Simulation summary

When SrAlSi in P-6m2 is calculated with r2SCAN, the shear modulus is 42.6 GPa, the Young's modulus is 102 GPa, the Poisson ratio is 0.20, the density is 3.17 g/cm³, the hydrostatic bulk modulus is 52.6 GPa and the universal anisotropy index is 0.31.